CSi [P63mc], 4H polytype, in shear on (11-22) along [-1-123], other stresses relaxed; r2SCAN meta-GGA; true shear stress (at 1.4% shear strain) 2.64 GPa; true shear stress (at 3.5% shear strain) 6.45 GPa; true shear stress (at 7% shear strain) 12.4 GPa; true shear stress (at 10.5% shear strain) 17.8 GPa; true shear stress (at 14% shear strain) 22.5 GPa; true shear stress (at 17.5% shear strain) 26.6 GPa
Ge [Fd-3m], ordered alloy formed by replacing 1 out of every 16 Ge atoms with Mg, neutral Ge15Mg cell of symmetry F-43m, in shear on (111) along [11-2], other stresses relaxed; RPBE; true shear stress (at 1.4% shear strain) 0.29 GPa; true shear stress (at 3.5% shear strain) 0.72 GPa; true shear stress (at 7% shear strain) 1.43 GPa; true shear stress (at 10.5% shear strain) 2.12 GPa; true shear stress (at 14% shear strain) 2.73 GPa; true shear stress (at 17.5% shear strain) 3.22 GPa
AsGa [F-43m], in shear on (001) along [110], other stresses relaxed; RPBE; true shear stress (at 1.4% shear strain) 0.68 GPa; true shear stress (at 3.5% shear strain) 1.70 GPa; true shear stress (at 7% shear strain) 3.34 GPa; true shear stress (at 10.5% shear strain) 4.86 GPa; true shear stress (at 14% shear strain) 6.20 GPa; true shear stress (at 17.5% shear strain) 7.26 GPa
AlN [P63mc], wurtzite structure, in shear on (11-22) along [11-2-3], other stresses relaxed; DFT (PBEsol); true shear stress (at 14.9% shear strain) 11.5 GPa; true shear stress (at 15.8% shear strain) 10.9 GPa; true shear stress (at 17.5% shear strain) 6.96 GPa
InP [F-43m], under a constant hydrostatic pressure of 4 GPa, in shear on (111) along [11-2], other stresses relaxed, stress and strain counted from the hydrostatic state; DFT (PBEsol); true shear stress (at 1.4% shear strain) 0.34 GPa; true shear stress (at 3.5% shear strain) 0.79 GPa; true shear stress (at 7% shear strain) 1.46 GPa; true shear stress (at 10.5% shear strain) 2.02 GPa; true shear stress (at 14% shear strain) 2.46 GPa; true shear stress (at 17.5% shear strain) 2.81 GPa
Si [Fd-3m], in shear on (001) along [100], other stresses relaxed; DFT (PBEsol); true shear stress (at 1.4% shear strain) 1.03 GPa; true shear stress (at 3.5% shear strain) 2.58 GPa; true shear stress (at 7% shear strain) 4.99 GPa; true shear stress (at 10.5% shear strain) 6.97 GPa; true shear stress (at 14% shear strain) 8.65 GPa; true shear stress (at 17.5% shear strain) 10.0 GPa
Ir [Fm-3m], in shear on (111) along [-1-12], other stresses relaxed; r2SCAN meta-GGA; true shear stress (at 1.4% shear strain) 3.04 GPa; true shear stress (at 3.5% shear strain) 7.76 GPa; true shear stress (at 7% shear strain) 15.5 GPa; true shear stress (at 10.5% shear strain) 22.4 GPa; true shear stress (at 14% shear strain) 27.8 GPa
GaN [P63mc], ordered alloy formed by replacing 1 out of every 6 Ga atoms with Al, wurtzite structure, neutral Ga5AlN6 cell of symmetry P31m, in shear on (10-10) along [-12-10], other stresses relaxed; DFT (PBEsol); true shear stress (at 1.4% shear strain) 1.52 GPa; true shear stress (at 3.5% shear strain) 3.81 GPa; true shear stress (at 7% shear strain) 7.47 GPa; true shear stress (at 10.5% shear strain) 10.8 GPa; true shear stress (at 14% shear strain) 13.8 GPa; true shear stress (at 17.5% shear strain) 16.1 GPa